Computed values

La2GeBr2 [R-3m] by r²SCAN with spin–orbit coupling => valence spin splitting 0.00 meV, valence spin splitting coefficient α 0.00 eV Å, conduction spin splitting 0.00 meV, conduction spin splitting coefficient α 0.00 eV Å
Zn₂VO₃(PO₄) [Cm] by r²SCAN with spin–orbit coupling => valence spin splitting 0.00 meV, conduction spin splitting 0.00 meV
SrAg2GeS4 [Pmn21] by r²SCAN with spin–orbit coupling => valence spin splitting 0.00 meV, conduction spin splitting 0.00 meV
LaY₇O₁₂ [I2₁2₁2₁] by r²SCAN with spin–orbit coupling => valence spin splitting 23 meV, valence spin splitting coefficient α 0.12 eV Å, conduction spin splitting 0.00 meV
HgBeSe₂ [P4̄m2] by r²SCAN with spin–orbit coupling => valence spin splitting 0.00 meV, valence spin splitting coefficient α 0.08 eV Å, conduction spin splitting 0.00 meV, conduction spin splitting coefficient α 0.25 eV Å
Cs₂TeF₆ [P6₃mc] by r²SCAN with spin–orbit coupling => valence spin splitting 0.00 meV, conduction spin splitting 4 meV, conduction spin splitting coefficient α 0.10 eV Å
BiInS3 [Ama2] by r²SCAN with spin–orbit coupling => valence spin splitting 17 meV, conduction spin splitting 7 meV, conduction spin splitting coefficient α 0.32 eV Å
C₁₄H₁₇N₃O₂ [P1̄] by r²SCAN with spin–orbit coupling => valence spin splitting 0.00 meV, valence spin splitting coefficient α 0.00 eV Å, conduction spin splitting 0.00 meV, conduction spin splitting coefficient α 0.00 eV Å
C₁₅H₁₆N₄O₄ [C222₁] by r²SCAN with spin–orbit coupling => valence spin splitting 0.00 meV, conduction spin splitting 0.00 meV
Sr₅Al₂F₁₆ [Ccce] by r²SCAN with spin–orbit coupling => valence spin splitting 0.00 meV, valence spin splitting coefficient α 0.00 eV Å, conduction spin splitting 0.00 meV, conduction spin splitting coefficient α 0.00 eV Å
LiBaYBr6 [P-31c] by r²SCAN with spin–orbit coupling => valence spin splitting 0.00 meV, valence spin splitting coefficient α 0.00 eV Å, conduction spin splitting 0.00 meV, conduction spin splitting coefficient α 0.00 eV Å
SrCaPdO₃ [Imm2] by r²SCAN with spin–orbit coupling => valence spin splitting 7 meV, conduction spin splitting 2 meV, conduction spin splitting coefficient α 0.29 eV Å
RbZnSbBr₆ [P312] by r²SCAN with spin–orbit coupling => valence spin splitting 75 meV, conduction spin splitting 370 meV
CsTlGeBr₂Cl₂ [I4mm] by r²SCAN with spin–orbit coupling => valence spin splitting 0.00 meV, conduction spin splitting 0.00 meV, conduction spin splitting coefficient α 0.22 eV Å
AuAlBr₃Cl [P1] by r²SCAN with spin–orbit coupling => valence spin splitting 13 meV, conduction spin splitting 0.00 meV, conduction spin splitting coefficient α 0.05 eV Å
Li₅GaS₄ [P2₁/m] by r²SCAN with spin–orbit coupling => valence spin splitting 0.00 meV, valence spin splitting coefficient α 0.00 eV Å, conduction spin splitting 0.00 meV, conduction spin splitting coefficient α 0.00 eV Å